At the optB88-vdW//rev-vdW-DF2 level, the reaction CH3OH* → CH3O* + H* on Ru(10-15) precovered with 1.8 (Cp) per nm² (1.69 nm² cell) (remark: not checked against measurements) shows an energy of reaction with all species adsorbed separately of -0.88 eV. At the RPBE//rev-vdW-DF2 level, the elementary step Rh(CH$_3$C(O)CHC(CH$_2$)O)(ads) → Rh(ads) + CH$_3$C(O)CHC(CH$_2$)O(ads) on the Rh(100) surface (remark: this method puts whole depositions too far uphill) shows an energy of reaction with all species adsorbed separately of 0.17 eV. At the r2SCAN+rVV10 level, the etch step (*O)SiCl3 + HCl(g) + H2O(g) → *OH + H2O(g) + SiCl4(g) (HCl breaking the last Si-O back bond, with H2O as the proton's relay; once the site has reacted with 2 HCl) on single-silanol-terminated (101) surface of α-cristobalite SiO$_2$ with a hydroxyl density of 4.9 nm⁻² (in-plane cell area of 1.63 nm²) (remark: not checked against measurements) shows an E$_{rxn}$ (non-interacting products minus non-interacting reactants) of 0.54 eV, a reaction energy from separated reactants to separated products at the most favorable site found of 0.45 eV, a reaction energy from separated reactants to adsorbed products of -0.59 eV and a total desorption energy of the two gaseous products of 1.13 eV.